First-principles data

formula & space group & theory & remark & result & measured \\
\hline
SnS$_2$ & I$\bar{4}$2d, No. 122 & DFT-HSE06 & - & calculated E$_{gap}$ 2.8 eV & SnS2 (hexagonal, P-3m1): band gap = 2.3 eV \\
BaPbF6 & R-3 & DFT-PBEsol & - & net magnetic moment μ 0.0 μB per atom & - \\
YCu2Ge2 & I4/mmm & DFT-r2SCAN & - & ω$_{max}$(Γ) without LO-TO splitting 262 cm-1; frequency of the lowest-lying optical mode 65 cm-1; ν(Y) for oscillation in unison with its own images 120 cm-1 & - \\
Rb$_3$BAs$_2$ & C2/c, No. 15 & DFT-HSE06 & - & calculated E$_{gap}$ 2.1 eV & - \\
Zn$_5$Y & P6/mmm, No. 191 & r2SCAN+rVV10 & - & calculated E$_{gap}$ 0.0 eV & - \\
ordered NaTa$_{0.5}$Nb$_{0.5}$O$_3$ & P2$_1$/c, No. 14 & DFT-r2SCAN & - & heat of formation -2.8 eV atom⁻¹ & - \\
Li2PdCl4 & C2/m & r2SCAN, of the electrons alone & - & RI 1.867 & - \\
Sc2PtAu & P4/mmm & r2SCAN, from the optical spectrum & - & plasma frequency of the conduction electrons 6.52 eV & - \\
ordered Hf$_{0.5}$Zr$_{0.5}$Tc & Fm$\bar{3}$m, No. 225 & isotropic Eliashberg theory in r2SCAN & - & isotropic Migdal–Eliashberg critical temperature 0.3 K & - \\
pyrochlore Ta$_2$Pb$_2$O$_7$ & - & DFT-HSE06 & - & calculated E$_{gap}$ 2.6 eV & - \\
Rb2Mo3As3 & P-6m2 & PBEsol, Reuss's bound at 300 K & - & Reuss-averaged bulk modulus at 300 K (PBEsol) 30.2 GPa & - \\
Nb$_3$ScO$_6$ & Cm, No. 8 & DFT-r2SCAN & - & heat of formation -2.7 eV atom⁻¹ & - \\
C15 Ir$_2$Ca & Fd$\bar{3}$m, No. 227 & DFT-r2SCAN & - & volume per atom 18 Å3/atom & - \\
Ta$_2$Te$_3$ & C2/m, No. 12 & DFT-r2SCAN & - & transport spin polarisation P$_t$ (negative for minority spin) 0.0 %; smallest principal value of the plasma frequency tensor 1.34 eV; free-carrier plasma frequency along the direction where it is highest 2.03 eV; product of bulk resistivity and electron mean free path 46.7 10⁻¹⁶ Ω m²; product of bulk resistivity and mean free path along the most favourable axis 34.7 10⁻¹⁶ Ω m²; ρλ figure of merit along the least favorable axis 71.2 10⁻¹⁶ Ω m² & - \\
Sn$_2$MgLi$_5$ & I$\bar{4}$2d, No. 122 & DFT-r2SCAN & - & spectral width of the transparent region above the lowest plasmon frequency 0.69 eV; hyperbolic window width ΔE 0.00 eV; chroma 21; CIELAB lightness 68; a* (redness/greenness) -4; b* value -20 & - \\
GaCsS$_2$-mC16 & - & r2SCAN+rVV10 & - & lowest optical phonon frequency at Γ 38 cm-1; ω$_{max}$(Γ) with LO–TO splitting 393 cm-1 & - \\
defect chalcopyrite Ga$_2$ZnTe$_4$ & I$\bar{4}$, No. 82 & DD-r2SCANH with spin-orbit coupling & - & difference between the lowest direct and fundamental band gaps (E$_{dir}$ − E$_g$) in DD-r2SCANH 0.21 eV & - \\
RhLi$_2$H$_3$ & Immm, No. 71 & isotropic Eliashberg theory in PBEsol & - & isotropic Migdal–Eliashberg critical temperature 0.1 K & - \\
Sr2ZrTeO6 & C2/m & DFT-r2SCAN & - & net magnetic moment μ 0.0 μB per atom & - \\
Pb$_3$Tl & Pm$\bar{3}$m, No. 221 & DFT-r2SCAN & - & heat of formation 0.0 eV atom⁻¹ & - \\
VTaO$_5$ & Cc, No. 9 & DFT-r2SCAN & without LO-TO splitting & maximum zone-center phonon frequency (no LO-TO splitting) 1024 cm-1 & - \\
HgRbBr$_3$ & Pnma, No. 62 & r2SCAN+rVV10 & - & calculated E$_{gap}$ 1.4 eV & - \\
antiferroelectric KCN & - & DFT-r2SCAN & - & heat of formation -0.4 eV atom⁻¹ & KCN (I, Fm-3m): formation enthalpy = -113.47 kJ/mol (298.15 K, solution calorimetry) \\
Bi$_2$Ni & Fm$\bar{3}$m, No. 225 & DFT-r2SCAN & - & resistivity ρ at 300 K 12 μΩ cm & - \\